Q: What does r2SCAN+rVV10 give for a surface N atom (bonded to 5 Ti, and to Mo of the adsorbate; level with the adsorbate-free surface's top heavy atom) beside the adsorbed product of the step MoO2Cl2 → MoO2Cl* + Cl* on bare TiN(100) (coverage 0.86 per nm²) (remark: the product may have lower forms)?
A: The d_min(N–Ti) is 2.08 Å, the longest N–Ti bond length is 2.25 Å and the d(N–Mo_ads) is 2.08 Å.